First-principles data

We ran r2SCAN on trigonal Al6Pd3Fe2Li (P-3m1, trigonal) and found that its bulk elastic modulus is 131 GPa.
When Co3Sn3As4 (C2/c) is calculated with r2SCAN+rVV10, the heat of formation is -0.14 eV atom⁻¹.
We ran r2SCAN+U+rVV10 on monoclinic NiBi2O5 (Cc, monoclinic) and found that its site magnetic moment (max.) is 1.66 Bohr magnetons, its saturation magnetization is 0.00 T and its lowest energy among non-FM spin configurations, referenced to FM is -11 meV per magnetic atom.
When the (10-15) surface of Zr3Ta2N4 (P63/mmc) is calculated with PBEsol, the vacuum work function is 3.80 eV.